Computed values

When a surface F atom (bonded to Hf; 0.4 Å below the adsorbate-free surface's top heavy atom; one of 2 alike) beside intact adsorbed benzotriazole on fluorinated m-HfO2(-111) at a coverage of 18.3 F atoms nm⁻² (at a coverage of 0.76/nm²) is calculated with r²SCAN on r²SCAN+rVV10 geometries (remark: the surface is metastable, as it has a lower form; a bond of the surface opens), the Q_Bader of F (ground state) is -0.67 e, the QTAIM charge of F in the presence of the core hole, including the hole's charge is 0.05 e and the full span of initial-state F 1s XPS shifts within the set of like atoms (highest − lowest) is 0.23 eV.